Simulation summary

SevenNet-0 (machine-learned potential) run on LuMn2O6 [P-31m] (remark: without LO-TO splitting) finished: highest zone-center phonon frequency = 676 cm⁻¹
r²SCAN run on W5Ag [Cmmm] (remark: without LO-TO splitting) finished: highest zone-center phonon frequency = 205 cm⁻¹
GGA-PBEsol run on NaBiHf2O6 [Imm2], -1% uniaxial strain along [001] (remark: without LO-TO splitting) finished: highest zone-center phonon frequency = 789 cm⁻¹
r²SCAN run on Sc3InN4 [Pm-3m], under 1.5 GPa pressure (remark: without LO-TO splitting) finished: highest zone-center phonon frequency = 549 cm⁻¹